{"compound": "Cd1 In2 O6 Sn1", "space_group": "R3", "system": "Pb-for-In substitution (site 1 of 2), 1 of 6 replaced", "method": "PBEsol", "substitution energy E_sub [eV]": 2.16}
{"compound": "orthorhombic strontium stannate", "space_group": "Pnma", "system": "Lu-for-Sr substitution, 1 of 8 replaced", "method": "r2SCAN", "substitution energy E_sub [eV]": 0.07}
{"compound": "AuInSn", "space_group": "F-43m", "system": "Ga substituting for In, 1 in 8", "method": "r²SCAN+D3(BJ)", "substitution energy E_sub [eV]": 0.24}
{"compound": "La8 P1 Sn5", "space_group": "I-4", "system": "Pb-for-Sn substitution (site 1 of 2), 1 of 10 replaced", "method": "mBEEF", "remark": "doubtful: it includes the strain energy of another functional's geometry", "substitution energy E_sub [eV]": 0.11}
{"compound": "1T-hafnium ditelluride", "space_group": "P-3m1", "system": "Pb-for-Hf substitution, 1 of 9 replaced", "method": "LDA", "remark": "doubtful: it includes the strain energy of another functional's geometry", "substitution energy E_sub [eV]": 2.66}
{"compound": "γ-gallium selenide", "system": "Ca-for-Ga substitution (site 1 of 2), 1 of 14 replaced", "method": "r²SCAN+D3(BJ)", "substitution energy E_sub [eV]": -0.95}
{"compound": "Ge5 Si1", "space_group": "P31m", "system": "Al-for-Si substitution, 1 of 6 replaced", "method": "HSE06", "remark": "doubtful: it includes the strain energy of another functional's geometry", "substitution energy E_sub [eV]": 0.38}
{"compound": "Al2 Ru1", "space_group": "Fddd", "system": "Mo-for-Ru substitution, 1 of 8 replaced", "method": "PET-OMat-S+D3(BJ) (machine-learned potential)", "substitution energy E_sub [eV]": 1.58}
{"compound": "TiSnTaSe6", "space_group": "P3m1", "system": "In substituting for Sn, 1 in 4", "method": "rVV10", "substitution energy E_sub [eV]": 0.08}
{"compound": "barium metaniobate", "space_group": "Pbam", "system": "Ir-for-Nb substitution, 1 of 8 replaced", "method": "PBEsol", "substitution energy E_sub [eV]": 8.05}
{"compound": "S8 Ta2 V1 W1", "space_group": "P3m1", "system": "As-for-S substitution (site 6 of 8), 1 of 24 replaced", "method": "HSE06+D3(BJ)", "remark": "doubtful: it includes the strain energy of another functional's geometry", "substitution energy E_sub [eV]": 2.25}
{"compound": "ilmenite NiTiO3", "space_group": "R-3", "system": "W substituting for Ti, 1 in 8", "method": "TM", "remark": "not the ground state; doubtful: it includes the strain energy of another functional's geometry", "substitution energy E_sub [eV]": 4.17}
{"compound": "B1 N2 Ti4", "space_group": "Cmcm", "system": "As-for-N substitution, 1 of 12 replaced", "method": "PET-OMAD-S (machine-learned potential)", "substitution energy E_sub [eV]": 5.15}
{"compound": "Hf1 S2 Sn1 Te2", "space_group": "Cm", "system": "Se-for-Te substitution (site 3 of 3), 1 of 12 replaced", "method": "HSE06", "remark": "doubtful: it includes the strain energy of another functional's geometry", "substitution energy E_sub [eV]": -0.68}
{"compound": "As2 La2 Pt1", "space_group": "P63/mmc", "system": "Bi-for-As substitution (6-fold site), 1 of 12 replaced", "method": "r²SCAN+D3(BJ)", "substitution energy E_sub [eV]": 1.26}
{"compound": "zinc-blende AlP", "space_group": "F-43m", "system": "V substituting for Al, 1 in 27", "method": "r²SCAN+D3(BJ)", "substitution energy E_sub [eV]": 1.28}
{"compound": "Al4 C5 Zr2", "space_group": "R-3m", "system": "Bi-for-Al substitution (site 1 of 2), 1 of 12 replaced", "method": "LDA", "remark": "doubtful: it includes the strain energy of another functional's geometry", "substitution energy E_sub [eV]": 4.17}
{"compound": "Cs3 Cu2 P2 Rb1", "space_group": "Pm", "system": "As-for-P substitution (10-fold site), 1 of 8 replaced", "method": "r²SCAN+D4", "substitution energy E_sub [eV]": -0.10}
{"compound": "ZrMo2O8", "space_group": "C2/m", "system": "Sc substituting for Zr, 1 in 4", "method": "r2SCAN", "remark": "doubtful: it includes the strain energy of another functional's geometry", "substitution energy E_sub [eV]": 2.92}
{"compound": "O6 Sc1 Y3", "space_group": "R-3", "system": "Ag-for-Y substitution, 1 of 12 replaced", "method": "LDA", "remark": "doubtful: it includes the strain energy of another functional's geometry", "substitution energy E_sub [eV]": 10.75}
{"compound": "Cu6 In6 La1", "space_group": "C2/m", "system": "Pb-for-In substitution (site 2 of 3), 1 of 12 replaced", "method": "r2SCAN", "substitution energy E_sub [eV]": 0.73}
{"compound": "ordered Mg0.25Hg0.75S", "space_group": "P-43m", "system": "Au-for-Mg substitution, 1 of 4 replaced", "method": "r²SCAN+SOC", "substitution energy E_sub [eV]": 4.11}
{"compound": "Bi2 Ca1 In2", "space_group": "P63/mmc", "system": "La-for-Ca substitution, 1 of 6 replaced", "method": "r2SCAN", "remark": "doubtful: it includes the strain energy of another functional's geometry", "substitution energy E_sub [eV]": 0.07}
{"compound": "P1 Pd2", "space_group": "Fm-3m", "system": "Pt-for-Pd substitution, 1 of 16 replaced", "method": "PET-OMat-S (machine-learned potential)", "substitution energy E_sub [eV]": 0.15}